Relaxed structures from a DFT study of these cases:
- isopropoxodimethylaluminium adsorbed on a full inhibitor layer of butanethiol (bound by BuSH → C4H9S* + ½ H2; 6.1 per nm²) on bare W(110)
- the reaction AlMe2(OiPr) → AlMe(OiPr)* + Me* (AlMe2(OiPr) = isopropoxodimethylaluminium) at a full inhibitor layer of butanethiol (bound by BuSH → C4H9S* + ½ H2; 6.1 per nm²) on bare W(110)
- the reaction AlMe2(OiPr) → AlC4H10O* + CH3* (AlMe2(OiPr) = isopropoxodimethylaluminium) at a full inhibitor layer of butanethiol (bound by BuSH → C4H9S* + ½ H2; 6.1 per nm²) on bare W(110)
- the reaction [C4H9S]* + AlMe2(OiPr) → Me* + [C4H9S]AlMe(OiPr) (AlMe2(OiPr) = isopropoxodimethylaluminium) at a full inhibitor layer of butanethiol (bound by BuSH → C4H9S* + ½ H2; 6.1 per nm²) on bare W(110)
- isopropoxodimethylaluminium adsorbed on a full inhibitor layer of butanethiol (bound by BuSH → C4H9S* + ½ H2; 6.1 per nm²), less one molecule per cell, on bare W(110)
- the reaction AlMe2(OiPr) → AlMe(OiPr)* + Me* (AlMe2(OiPr) = isopropoxodimethylaluminium) at a full inhibitor layer of butanethiol (bound by BuSH → C4H9S* + ½ H2; 6.1 per nm²), less one molecule per cell, on bare W(110)
- the reaction [C4H9S]* + AlMe2(OiPr) → Me* + [C4H9S]AlMe(OiPr) (AlMe2(OiPr) = isopropoxodimethylaluminium) at a full inhibitor layer of butanethiol (bound by BuSH → C4H9S* + ½ H2; 6.1 per nm²), less one molecule per cell, on bare W(110)
- the reaction AlMe2(OiPr) → AlC4H10O* + CH3* (AlMe2(OiPr) = isopropoxodimethylaluminium) at a full inhibitor layer of butanethiol (bound by BuSH → C4H9S* + ½ H2; 6.1 per nm²), less one molecule per cell, on bare W(110)

They can include metastable forms and reference structures, such as a clean host or a free molecule. Learned potentials proposed many of the starting structures, and made any amorphous part.

A slab (AlC37H85OS8W84), relaxed in r2SCAN+rVV10 with the first 42 atoms held:
216
Lattice="12.9382 0 0 -5.9863 11.47 0 0 0 30" pbc="T T F"
W 3.862 0.273 6
W 11.586 0.819 6
W 6.373 1.365 6
W 1.159 1.912 6
W 8.883 2.458 6
W 3.669 3.004 6
W -1.545 3.55 6
W 6.179 4.096 6
W 0.965 4.643 6
W 8.69 5.189 6
W 3.476 5.735 6
W -1.738 6.281 6
W 5.986 6.827 6
W 0.772 7.374 6
W 8.497 7.92 6
W 3.283 8.466 6
W -1.931 9.012 6
W 5.793 9.558 6
W 0.579 10.104 6
W -4.635 10.651 6
W 3.09 11.197 6
W 0 0 8.235
W 7.724 0.546 8.235
W 2.51 1.092 8.235
W 10.235 1.639 8.235
W 5.021 2.185 8.235
W -0.193 2.731 8.235
W 7.531 3.277 8.235
W 2.317 3.823 8.235
W 10.042 4.37 8.235
W 4.828 4.916 8.235
W -0.386 5.462 8.235
W 7.338 6.008 8.235
W 2.124 6.554 8.235
W -3.09 7.101 8.235
W 4.635 7.647 8.235
W -0.579 8.193 8.235
W 7.145 8.739 8.235
W 1.931 9.285 8.235
W -3.283 9.832 8.235
W 4.441 10.378 8.235
W -0.772 10.924 8.235
W -1.736 6.28 10.443
W 8.492 7.934 10.45
W 5.77 9.568 10.443
W 3.858 0.266 10.469
W 11.584 0.816 10.5
W 6.386 1.356 10.45
W 1.158 1.922 10.469
W 8.877 2.45 10.464
W 3.694 2.995 10.452
W -1.553 3.546 10.505
W 6.171 4.089 10.459
W 0.975 4.64 10.478
W 8.694 5.205 10.482
W 3.478 5.73 10.484
W 5.979 6.814 10.469
W 0.766 7.363 10.495
W 3.277 8.459 10.459
W -1.942 8.994 10.481
W 0.561 10.098 10.451
W -4.621 10.645 10.459
W 3.09 11.202 10.494
W 7.737 0.541 12.638
W 7.533 3.239 12.638
W 2.33 3.783 12.606
W 10.032 4.374 12.627
W 7.333 5.95 12.601
W 4.664 7.561 12.647
W -0.628 8.201 12.642
W 7.146 8.785 12.577
W -0.763 10.914 12.627
W 6.952 11.453 12.606
W 2.539 1.111 12.672
W 5.036 2.199 12.66
W -0.156 2.782 12.68
W -0.464 5.46 12.713
W 2.106 6.588 12.704
W 1.874 9.274 12.674
W -3.285 9.897 12.714
W 4.423 10.27 12.731
W 10.198 1.602 12.791
W 4.847 4.912 12.778
W -3.101 7.121 12.755
S 12.035 1.317 14.41
S 1.302 4.991 14.418
S 8.075 7.557 14.385
S 9.067 3.011 14.528
S 0.818 10.596 14.501
C 5.04 6.284 14.637
S -1.457 6.876 14.564
H 5.489 10.488 14.582
S 4.456 3.3 14.727
H 5.242 7.398 14.653
S -3.736 11.242 14.74
Al 3.177 8.682 14.794
H 5.963 5.943 15.11
C 4.72 9.951 15.167
H 4.209 6.104 15.318
H 7.549 1.182 15.578
H -2.106 4.271 15.68
H 9.273 5.101 15.738
H 5.358 9.213 15.664
H 6.528 4.116 15.76
C 7.584 0.137 15.888
C 9.766 4.137 15.879
H 0.05 8.207 15.942
H -1.587 8.885 15.869
H 4.352 10.651 15.913
H 2.64 11.297 15.903
H 3.877 1.095 15.952
C -1.014 7.969 16.026
H -1.674 10.85 15.989
C 3.487 0.084 16.097
C -0.485 1.746 16.148
H 0.602 1.841 16.119
C 5.725 3.449 16.083
H 6.146 2.448 16.196
C 1.691 5.35 16.21
H 2.771 5.484 16.192
C 8.257 8.107 16.16
H 7.777 9.089 16.156
H -0.922 2.729 16.314
H -3.613 8.256 16.309
H 1.237 6.323 16.396
O 2.718 8.296 16.42
H 1.816 3.358 16.983
H 6.601 7.009 17.001
H 6.474 11.243 17.002
H 10.913 0.598 17.112
H 5.949 0.441 17.239
C 11.995 0.747 17.188
H 9.868 2.473 17.225
C 9.461 3.49 17.217
H 0.238 4.112 17.211
C 1.315 4.301 17.232
H 8.149 6.212 17.184
H -2.336 6.783 17.239
C 7.662 7.191 17.207
C 0.915 11.376 17.221
H 8.376 3.377 17.304
H 4.702 4.927 17.269
C -1.359 7.271 17.328
H 0.686 10.312 17.336
H 1.906 0.626 17.433
C 5.055 3.894 17.371
C -3.226 11.412 17.425
H 4.159 3.28 17.535
H -0.645 6.462 17.515
H 5.313 8.585 17.512
H -3.658 10.406 17.501
H 3.543 6.894 17.658
C 3.231 7.952 17.681
C 4.434 8.773 18.124
H 4.208 9.839 18.07
H 8.081 1.408 18.212
C 7.776 0.373 18.383
C 9.986 4.25 18.432
H -1.862 4.353 18.362
H 9.594 5.271 18.424
H 1.221 7.612 18.375
H -2.213 8.935 18.372
H 2.715 11.257 18.38
H 6.795 4.497 18.472
C -1.384 8.235 18.511
H -0.48 8.847 18.508
C -0.606 1.241 18.588
H 3.976 1.246 18.635
H 6.424 2.791 18.597
C 5.97 3.787 18.584
C 1.725 4.754 18.635
H 2.763 5.097 18.604
C 7.824 7.831 18.587
H 7.331 8.81 18.577
H -1.466 11.056 18.607
C 3.624 0.207 18.653
H 0.47 1.407 18.661
H -1.068 2.222 18.738
C 2.129 8.102 18.717
H -4.054 8.032 18.764
H 1.129 5.625 18.914
H 1.912 9.159 18.872
H 4.685 8.531 19.16
H 2.141 2.788 19.448
H 6.22 6.739 19.551
H 6.369 10.778 19.57
H 10.804 0.139 19.668
C 7.1 0.264 19.745
C 11.887 0.288 19.688
C 9.605 3.575 19.745
C 1.584 3.691 19.712
C 7.268 6.99 19.726
H 2.423 7.666 19.676
H 6.222 0.912 19.803
H 9.973 2.547 19.786
H 7.817 6.051 19.834
H 0.541 3.408 19.865
H 8.519 3.534 19.861
C 5.251 4.027 19.904
H 4.748 4.998 19.914
H -2.421 6.919 19.9
C -1.514 7.526 19.853
H 0.776 10.714 19.946
H -0.665 6.858 20.023
H -3.418 10.346 19.998
C -3.095 11.391 19.958
H 1.998 0.54 20.066
H 4.489 3.263 20.077
H 7.782 0.555 20.547
H 10.014 4.113 20.603
H 12.154 0.67 20.676
H 5.944 4.005 20.749
H 1.975 4.052 20.666
H 7.333 7.523 20.677
H -1.547 8.24 20.679
H 3.531 0.106 20.825

A slab (AlC37H85OS8W84), relaxed in r2SCAN+rVV10 with the first 42 atoms held:
216
Lattice="12.9382 0 0 -5.9863 11.47 0 0 0 30" pbc="T T F"
W 3.862 0.273 6
W 11.586 0.819 6
W 6.373 1.365 6
W 1.159 1.912 6
W 8.883 2.458 6
W 3.669 3.004 6
W -1.545 3.55 6
W 6.179 4.096 6
W 0.965 4.643 6
W 8.69 5.189 6
W 3.476 5.735 6
W -1.738 6.281 6
W 5.986 6.827 6
W 0.772 7.374 6
W 8.497 7.92 6
W 3.283 8.466 6
W -1.931 9.012 6
W 5.793 9.558 6
W 0.579 10.104 6
W -4.635 10.651 6
W 3.09 11.197 6
W 0 0 8.235
W 7.724 0.546 8.235
W 2.51 1.092 8.235
W 10.235 1.639 8.235
W 5.021 2.185 8.235
W -0.193 2.731 8.235
W 7.531 3.277 8.235
W 2.317 3.823 8.235
W 10.042 4.37 8.235
W 4.828 4.916 8.235
W -0.386 5.462 8.235
W 7.338 6.008 8.235
W 2.124 6.554 8.235
W -3.09 7.101 8.235
W 4.635 7.647 8.235
W -0.579 8.193 8.235
W 7.145 8.739 8.235
W 1.931 9.285 8.235
W -3.283 9.832 8.235
W 4.441 10.378 8.235
W -0.772 10.924 8.235
W 6.386 1.352 10.45
W 3.697 2.992 10.442
W 5.769 9.565 10.45
W 3.856 0.26 10.472
W 11.581 0.817 10.494
W 1.157 1.918 10.455
W 8.88 2.453 10.466
W -1.546 3.552 10.506
W 6.171 4.099 10.465
W 0.983 4.64 10.456
W 8.702 5.203 10.474
W 3.481 5.736 10.483
W -1.741 6.275 10.452
W 5.985 6.82 10.457
W 0.763 7.36 10.503
W 8.494 7.929 10.459
W 3.272 8.46 10.463
W -1.948 8.99 10.499
W 0.555 10.094 10.46
W -4.622 10.647 10.467
W 3.089 11.198 10.496
W 12.902 -0.001 12.607
W 7.736 0.546 12.627
W 2.549 1.133 12.638
W 7.528 3.231 12.619
W 2.329 3.794 12.58
W 10.013 4.387 12.64
W 7.293 5.991 12.607
W -0.638 8.178 12.638
W 7.126 8.818 12.583
W -0.773 10.904 12.632
W 5.043 2.193 12.672
W -0.151 2.792 12.654
W 4.863 4.874 12.743
W -0.436 5.46 12.726
W 2.124 6.571 12.729
W 4.673 7.571 12.674
W 1.876 9.252 12.673
W 10.22 1.611 12.78
W -3.153 7.101 12.766
W -3.305 9.888 12.791
W 4.397 10.291 12.752
C 5.72 6.248 14.345
S 12.086 1.364 14.416
S 1.321 4.93 14.436
S 9.033 2.964 14.509
H 5.351 7.355 14.517
S 8.537 8.337 14.453
S 0.831 10.596 14.471
H 6.813 6.31 14.632
S -1.502 6.678 14.567
S -3.623 11.459 14.749
S 4.491 3.323 14.759
Al 3.3 8.584 14.763
H 4.582 11.21 14.8
H 5.267 5.756 15.204
C 4.498 10.195 15.209
H 5.487 9.873 15.524
H 8.574 0.345 15.639
H 4.497 0.811 15.585
H 0.336 7.963 15.592
H -1.194 8.849 15.624
H 7.025 1.172 15.674
H 6.615 4.109 15.735
H -2.145 4.231 15.653
C 7.51 0.211 15.833
H 9.217 5.029 15.757
C -0.729 7.88 15.815
C 9.733 4.071 15.863
C 3.716 0.172 16
C -0.382 1.796 16.145
H 0.698 1.925 16.074
C 5.761 3.541 16.115
H 2.907 5.176 16.137
H 3.87 10.363 16.091
C 1.826 5.31 16.192
H -1.844 10.652 16.177
H -0.847 2.761 16.345
H 1.623 6.373 16.307
C -4.175 8.717 16.257
H 6.112 2.537 16.359
O 2.885 8.128 16.401
H -3.13 8.995 16.385
H -4.782 9.615 16.387
H 5.492 7.627 16.591
H 2.729 1.754 17.034
H 7.375 7.232 16.984
H 6.71 11.287 16.956
H 11.103 0.529 17.099
H 4.805 5.19 17.13
C 12.171 0.754 17.173
H 9.888 2.387 17.186
H 1.52 3.438 17.219
C 9.475 3.402 17.196
H 0.114 4.486 17.197
H 9.053 6.788 17.165
C -0.999 7.353 17.214
C 8.36 7.629 17.229
H 1.626 10.062 17.22
C 1.24 11.084 17.194
C 3.102 0.748 17.262
H 8.395 3.286 17.326
C 5.13 4.167 17.348
C 1.205 4.481 17.297
H -2.009 6.938 17.267
H 0.159 11.02 17.335
H -0.327 6.519 17.424
H 2.226 0.149 17.544
C 5.062 8.013 17.515
H 4.22 3.609 17.602
C 3.57 7.742 17.565
H 5.278 9.083 17.575
H 3.441 6.657 17.685
H -1.58 9.208 18.117
H 8.94 0.375 18.246
H 4.935 1.413 18.175
H 7.611 1.498 18.155
H 0.131 8.895 18.195
C 7.847 0.442 18.317
H -1.8 4.244 18.262
H 6.933 4.821 18.322
H 9.687 5.205 18.342
C -0.843 8.417 18.293
C 4.055 0.821 18.447
C 10.051 4.175 18.374
H 5.556 7.521 18.355
C -0.442 1.227 18.585
C 6.06 4.2 18.556
C 8.357 8.226 18.64
H 0.635 1.396 18.671
H 6.445 3.191 18.745
C 1.594 5.032 18.671
H 1.428 6.113 18.678
H 7.617 9.033 18.661
H -1.563 11.286 18.675
H -0.914 2.199 18.754
H 2.67 4.899 18.818
C 2.991 8.408 18.802
H -3.613 8.705 18.822
H 3.199 9.48 18.78
H 1.913 8.264 18.868
H 3.011 2.411 19.483
H 6.535 10.74 19.525
H 10.958 0.078 19.598
H 7.084 6.774 19.632
C 7.389 0.043 19.716
C 12.038 0.242 19.652
C 3.397 1.409 19.687
C 9.695 3.551 19.717
H 4.951 5.71 19.66
C -1.005 7.857 19.7
H 3.448 7.993 19.706
H 6.319 0.221 19.84
H 10.018 2.507 19.767
C 0.837 4.407 19.835
H -0.237 4.592 19.752
C 5.376 4.715 19.817
H 8.801 6.437 19.799
C 8.061 7.239 19.759
H -1.956 7.328 19.811
H 0.982 3.327 19.88
H 8.614 3.566 19.878
H -0.209 7.147 19.933
H 1.584 10.457 19.918
H 2.554 0.792 20.013
H 4.56 4.054 20.114
H 7.912 0.624 20.48
H 4.097 1.485 20.522
H 10.164 4.085 20.547
H -0.973 8.65 20.451
H 12.271 0.602 20.656
H 6.074 4.779 20.655
H 8.066 7.74 20.73
H 1.171 4.828 20.786

A slab (C32H72S8W84), relaxed in r2SCAN+rVV10 with the first 42 atoms held:
196
Lattice="12.9382 0 0 -5.9863 11.47 0 0 0 27.5" pbc="T T F"
W 3.862 0.273 6
W 11.586 0.819 6
W 6.373 1.365 6
W 1.159 1.912 6
W 8.883 2.458 6
W 3.669 3.004 6
W -1.545 3.55 6
W 6.179 4.096 6
W 0.965 4.643 6
W 8.69 5.189 6
W 3.476 5.735 6
W -1.738 6.281 6
W 5.986 6.827 6
W 0.772 7.374 6
W 8.497 7.92 6
W 3.283 8.466 6
W -1.931 9.012 6
W 5.793 9.558 6
W 0.579 10.104 6
W -4.635 10.651 6
W 3.09 11.197 6
W 0 0 8.235
W 7.724 0.546 8.235
W 2.51 1.092 8.235
W 10.235 1.639 8.235
W 5.021 2.185 8.235
W -0.193 2.731 8.235
W 7.531 3.277 8.235
W 2.317 3.823 8.235
W 10.042 4.37 8.235
W 4.828 4.916 8.235
W -0.386 5.462 8.235
W 7.338 6.008 8.235
W 2.124 6.554 8.235
W -3.09 7.101 8.235
W 4.635 7.647 8.235
W -0.579 8.193 8.235
W 7.145 8.739 8.235
W 1.931 9.285 8.235
W -3.283 9.832 8.235
W 4.441 10.378 8.235
W -0.772 10.924 8.235
W 5.778 9.578 10.435
W 3.862 0.267 10.471
W 11.585 0.821 10.466
W 6.373 1.357 10.467
W 1.151 1.913 10.462
W 8.871 2.459 10.467
W 3.676 2.992 10.469
W -1.559 3.536 10.492
W 6.167 4.097 10.465
W 0.96 4.63 10.478
W 8.696 5.21 10.489
W 3.471 5.727 10.469
W -1.736 6.286 10.46
W 5.982 6.828 10.472
W 0.779 7.37 10.485
W 8.494 7.925 10.472
W 3.287 8.449 10.455
W -1.937 8.992 10.498
W 0.577 10.093 10.477
W -4.614 10.64 10.464
W 3.091 11.201 10.489
W 7.74 0.529 12.638
W 7.52 3.253 12.64
W 2.287 3.751 12.625
W 10.049 4.382 12.634
W -0.421 5.382 12.633
W 2.144 6.572 12.648
W 4.603 7.613 12.614
W 7.122 8.791 12.607
W 4.425 10.335 12.599
W 6.942 11.433 12.608
W 2.523 1.115 12.676
W 5.027 2.209 12.685
W -0.196 2.7 12.654
W 4.846 4.949 12.694
W 7.285 5.969 12.656
W -0.576 8.199 12.678
W 1.936 9.24 12.694
W -3.268 9.896 12.715
W -0.754 10.923 12.655
W 10.195 1.623 12.774
W -3.06 7.105 12.801
S 1.273 5.087 14.426
S 8.024 7.486 14.373
S 11.921 1.08 14.481
S 9.041 3.022 14.523
S 0.881 10.534 14.491
S 4.572 3.561 14.717
S -1.45 7.126 14.686
S -3.57 11.27 14.771
H 4.504 0.871 15.386
H 6.628 4.551 15.562
H 8.626 0.196 15.72
H 0.714 2.186 15.736
H -2.286 4.441 15.73
H -2.529 8.975 15.807
H 6.195 9.181 15.786
C 7.571 0.02 15.95
C 3.797 0.24 15.93
C 9.622 4.136 15.929
H 8.989 5.023 15.855
H 1.269 6.966 15.915
H 7.045 0.978 15.957
C -0.329 1.965 15.973
C 5.855 3.927 16.016
C 1.734 5.979 16.002
H 2.82 6.091 15.961
H -0.883 2.9 16.069
H 5.603 7.556 16.065
C -1.697 8.326 16.08
H -0.784 8.924 16.111
C 7.737 7.755 16.182
H -1.685 10.79 16.216
H 6.3 2.968 16.299
C 6.342 8.29 16.408
H 8.495 8.477 16.494
H 7.909 6.801 16.687
H 2.809 1.912 16.838
H 4.849 5.6 16.905
H 0.137 0.167 17.028
C 3.239 0.951 17.148
H 0.184 5.035 17.143
C -0.475 1.063 17.184
H 10.043 2.476 17.228
C 9.449 3.397 17.242
C 5.18 4.597 17.201
C 1.263 5.219 17.224
H 1.908 9.745 17.156
C 1.394 10.711 17.234
H 11.425 0.717 17.264
H 8.405 3.08 17.341
H 1.745 4.234 17.252
H -2.792 6.935 17.293
C -1.926 7.598 17.387
H 0.331 10.487 17.371
H 4.271 4.042 17.463
H 4.413 9.916 17.49
H 2.421 0.361 17.579
H -1.071 6.947 17.602
H 5.121 1.771 17.791
H 3.98 8.261 17.908
C 6.115 8.638 17.874
C 4.68 9.072 18.132
C 4.301 1.183 18.217
H 6.976 5.268 18.182
H 6.804 9.44 18.162
H 8.96 0.209 18.336
H -2.959 9.248 18.312
H 0.955 2.122 18.394
H -2.052 4.555 18.354
C 6.075 4.695 18.431
H 1.127 6.987 18.445
C 7.89 0.001 18.455
H 4.735 0.219 18.505
H 7.395 0.978 18.503
C -0.074 1.761 18.478
C 9.841 4.237 18.452
H 9.25 5.16 18.458
C 1.563 5.982 18.512
H 6.367 7.779 18.505
H -0.697 2.651 18.616
H 2.646 6.125 18.598
C -2.138 8.56 18.553
H 6.423 3.691 18.703
H -1.244 9.185 18.665
H 3.305 2.845 19.185
H 4.529 9.374 19.171
H 5.009 6.332 19.38
C 3.748 1.881 19.451
C 5.371 5.33 19.624
H -5.517 11.454 19.595
C -0.202 0.843 19.686
H -0.05 5.142 19.692
H 2.13 9.72 19.715
H 11.718 0.455 19.777
H 10.214 2.565 19.784
C 9.636 3.492 19.764
C 1.035 5.27 19.75
H -3.35 7.251 19.786
C 1.662 10.707 19.75
H 2.964 1.282 19.924
H 8.585 3.226 19.898
H 1.474 4.274 19.85
H 4.507 4.736 19.927
C -2.432 7.839 19.862
H 0.592 10.557 19.92
H -1.621 7.153 20.119
H 4.525 2.067 20.197
H 6.036 5.418 20.485
H 0.044 1.362 20.615
H 9.941 4.097 20.621
H 2.063 11.24 20.614
H 1.258 5.829 20.661
H -2.553 8.54 20.69

A slab (C32H72S8W84), relaxed in r2SCAN+rVV10 with the first 42 atoms held:
196
Lattice="12.9382 0 0 -5.9863 11.47 0 0 0 27.5" pbc="T T F"
W 3.862 0.273 6
W 11.586 0.819 6
W 6.373 1.365 6
W 1.159 1.912 6
W 8.883 2.458 6
W 3.669 3.004 6
W -1.545 3.55 6
W 6.179 4.096 6
W 0.965 4.643 6
W 8.69 5.189 6
W 3.476 5.735 6
W -1.738 6.281 6
W 5.986 6.827 6
W 0.772 7.374 6
W 8.497 7.92 6
W 3.283 8.466 6
W -1.931 9.012 6
W 5.793 9.558 6
W 0.579 10.104 6
W -4.635 10.651 6
W 3.09 11.197 6
W 0 0 8.235
W 7.724 0.546 8.235
W 2.51 1.092 8.235
W 10.235 1.639 8.235
W 5.021 2.185 8.235
W -0.193 2.731 8.235
W 7.531 3.277 8.235
W 2.317 3.823 8.235
W 10.042 4.37 8.235
W 4.828 4.916 8.235
W -0.386 5.462 8.235
W 7.338 6.008 8.235
W 2.124 6.554 8.235
W -3.09 7.101 8.235
W 4.635 7.647 8.235
W -0.579 8.193 8.235
W 7.145 8.739 8.235
W 1.931 9.285 8.235
W -3.283 9.832 8.235
W 4.441 10.378 8.235
W -0.772 10.924 8.235
W 8.861 2.477 10.444
W 3.115 11.194 10.445
W 3.881 0.288 10.485
W 11.584 0.828 10.469
W 6.378 1.366 10.466
W 1.161 1.886 10.481
W 3.661 3.011 10.466
W -1.536 3.549 10.476
W 6.155 4.091 10.484
W 0.95 4.626 10.474
W 8.692 5.184 10.473
W 3.471 5.748 10.472
W -1.74 6.285 10.484
W 5.979 6.828 10.469
W 0.769 7.365 10.468
W 8.491 7.915 10.462
W 3.274 8.475 10.458
W -1.928 8.998 10.473
W 5.799 9.568 10.492
W 0.583 10.096 10.474
W -4.618 10.643 10.456
W 7.74 0.539 12.6
W 2.514 1.098 12.635
W 10.21 1.643 12.6
W 2.323 3.806 12.639
W 4.83 4.918 12.65
W 2.122 6.561 12.598
W 7.139 8.739 12.618
W 1.925 9.261 12.622
W -3.293 9.822 12.634
W -0.171 2.756 12.7
W 7.56 3.319 12.683
W 10.025 4.37 12.68
W -0.377 5.446 12.686
W 7.321 6.016 12.656
W -3.088 7.097 12.682
W 4.603 7.633 12.693
W -0.542 8.192 12.715
W 4.396 10.325 12.661
W -0.79 10.84 12.662
W 5.032 2.188 12.786
W -5.969 11.449 12.761
S 11.186 0.399 14.373
S 6.177 0.728 14.391
S 3.952 3.542 14.537
S 6.268 7.325 14.48
S -4.26 11.138 14.511
S 8.907 3.45 14.718
S -0.676 4.028 14.699
S -1.702 7.286 14.691
H 5.139 5.36 15.679
H 6.468 9.4 15.72
H -1.869 9.521 15.667
H 7.869 5.379 15.784
H 9.643 5.439 15.842
H 3.127 1.105 15.877
H 1.43 1.613 15.876
H 1.418 3.886 15.928
H 0.786 5.545 15.881
C 6.83 8.388 15.923
H 7.922 8.385 15.881
C 2.099 0.755 15.992
H 5.793 3.751 16.035
C 4.875 4.343 15.972
C 0.52 4.496 16.041
C 8.77 4.798 15.992
C -1.921 8.508 16.076
C 6.716 0.661 16.151
C 11.329 0.815 16.167
H 7.509 1.415 16.202
H 11.063 1.875 16.203
H 1.183 11.137 16.218
H 12.385 0.701 16.412
H -2.928 8.327 16.467
H 9.402 0.089 16.769
H 0.108 8.576 16.778
H 4.7 10.378 16.929
H 4.864 0.136 17.109
H 5.212 1.86 17.119
C -0.87 8.231 17.138
C 4.463 11.44 17.06
C 5.668 0.871 17.221
C 4.056 4.319 17.248
H 3.284 5.094 17.194
H 5.193 7.807 17.187
C 6.291 7.808 17.213
H -5.073 10.946 17.25
C 1.875 0 17.287
H 3.524 3.364 17.338
H 6.597 6.759 17.271
H -0.777 7.146 17.272
C 8.768 4.191 17.383
C -0.18 4.286 17.372
H -1.117 4.856 17.371
H -3.354 10.685 17.393
H -0.473 3.232 17.47
H 9.572 3.447 17.455
H 7.83 3.646 17.551
H 1.131 1.687 18.395
H 5.524 5.438 18.355
H 9.94 5.708 18.352
H 8.223 6.033 18.359
H 7.875 8.594 18.442
H 6.434 9.584 18.415
H -1.301 9.944 18.37
C 10.642 0.374 18.522
C 1.905 0.917 18.506
H 2.861 1.451 18.532
C 4.925 4.534 18.486
C 8.959 5.233 18.48
H 0.985 5.726 18.466
C 6.78 8.546 18.455
C -1.19 8.863 18.489
C 6.328 0.73 18.594
H 5.643 3.709 18.563
H 1.575 4.084 18.592
C 0.662 4.684 18.577
H 7.163 1.439 18.658
H 10.318 1.413 18.654
H 0.788 11.202 18.657
H 11.714 0.362 18.754
H -2.165 8.494 18.833
H 0.862 8.88 19.195
H 2.835 10.98 19.32
H 4.224 9.898 19.37
C -0.128 8.568 19.54
C 3.911 10.937 19.492
H 3.443 5.503 19.736
C 1.7 0.16 19.812
H 4.58 0.204 19.768
C 5.39 0.936 19.773
H 4.937 1.929 19.754
C 4.122 4.648 19.775
H -0.076 7.498 19.753
H 5.219 7.795 19.767
C 6.307 7.898 19.751
H -5.275 11.166 19.847
H 3.513 3.757 19.947
C -0.091 4.505 19.888
C 8.845 4.634 19.875
H -0.997 5.116 19.908
H 6.731 6.898 19.87
H -3.55 10.829 19.92
H -0.398 3.463 20.02
H 9.571 3.829 20.015
H 7.848 4.212 20.035
H -0.333 9.086 20.48
H 4.096 11.222 20.529
H 4.776 4.778 20.64
H 6.599 8.489 20.622
H 1.791 0.82 20.677
H 5.924 0.832 20.72
H 0.521 4.784 20.749
H 9.021 5.379 20.654
